DFT results

[r²SCAN] Σ99 (771)[1-10] symmetric tilt grain boundary in fcc Cu (remark: may depend on the cell's size): shortest Cu-Cu distance = 2.29 Å